First-principles data

formula, symmetry, system, functional, remark, κ_L along the c axis at 300 K [W/(m·K)], experiment
wurtzite zinc telluride, #186, (0001) in-plane biaxial strain of -1.2%, PBEsol, doubtful, 17.79, "unstrained ZnTe (cubic, F-43m): thermal conductivity 0.18 W/(cm K) (300 K)"